Q: What does LDA give for Ca-doped BaTiO<sub>3</sub> perovskite (4 Ca replacing Ba per 8 f.u.) (single quasi-random supercell, zero stress) (remark: not checked against measurements; the perovskite cell's tilts and polarity may come from its cation order)?
A: The relative energy ΔE referenced to 0.5 perovskite BaTiO<sub>3</sub> and 0.5 perovskite CaTiO<sub>3</sub> is 178.5 meV per formula unit.